Calculated properties

corundum-type titanium(III) oxide [R-3c], (10-10) biaxial strain, ε_∥ = +2%, ε_⊥ = 0 by GGA-PBE → average nearest-neighbor distance 2.050 angstrom, smallest first-neighbour distance of oxygen 2.050 angstrom, first-shell O bond distance (max.) 2.104 angstrom
HfS2 (hafnium disulfide), 2D sheet, ε_xx = +2%, other strain components zero, x ∥ shortest lattice vector by GGA-PBE → average nearest-neighbor distance 2.553 angstrom, separation of the outermost nuclei along the surface normal 2.857 angstrom, smallest first-neighbour distance of hafnium 2.553 angstrom, first-shell Hf bond distance (max.) 2.569 angstrom
MoReS4, 2D sheet, biaxially strained in plane by +3% by LDA → average nearest-neighbor distance 2.369 angstrom, separation of the outermost nuclei along the surface normal 3.156 angstrom, smallest first-neighbour distance of molybdenum 2.378 angstrom, first-shell Mo bond distance (max.) 2.441 angstrom
wurtzite InN [P63mc], +1.2% shear strain between [0001] and [1-100] by GGA-PBEsol → average nearest-neighbor distance 2.156 angstrom, smallest first-neighbour distance of indium 2.156 angstrom, first-shell In bond distance (max.) 2.166 angstrom
rutile vanadium dioxide, (001) biaxial strain, ε_∥ = +2.4%, ε_⊥ = 0 by GGA-PBEsol → average nearest-neighbor distance 1.919 angstrom, smallest first-neighbour distance of vanadium 1.919 angstrom, first-shell V bond distance (max.) 1.978 angstrom
Ti3Mo3Al4 [Amm2], applied [001]–[100] shear of +3.38% by GGA-PBEsol → average nearest-neighbor distance 2.530 angstrom, smallest first-neighbour distance of titanium 2.531 angstrom, first-shell Ti bond distance (max.) 3.345 angstrom
WMo [Cmmm], (001) biaxial strain, ε_∥ = -4.5%, ε_⊥ = 0 by GGA-PBEsol → average nearest-neighbor distance 2.598 angstrom, smallest first-neighbour distance of molybdenum 2.598 angstrom, first-shell Mo bond distance (max.) 2.682 angstrom
Fe3Pt2Pd3Ag4 [P2/m], constrained to the Fe3Pt2Pd3Ni4 lattice by GGA-PBEsol → average nearest-neighbor distance 2.584 angstrom, mean Ag-site bond distance (CN = 12) 2.620 angstrom